DFT results

| Formula | System | Method | Hf–O bond length to the ligand's alcohol group [Å] | Hafnium–hydroxide bond length [Å] | Shortest Hf–OH2 bond length [Å] | Longest Hf–water bond distance [Å] |
|---|---|---|---|---|---|---|
| aqueous [Hf(C2H5O2)(OH)(H2O)6]²⁺ ion | dodecahedral, singlet, ligand bound by 1 alcohol O, protonated at alcohol O; ligand, in any protonation state: ethylene glycol | B3LYP-D4/C-PCM with no outer waters | 1.973 | 2.019 | 2.299 | 2.423 |